Pd diffusion in bulk Rh; r2SCAN (remark: this method missed its lab check); Em of the substitutional Pd–Rh vacancy pair 1.86 eV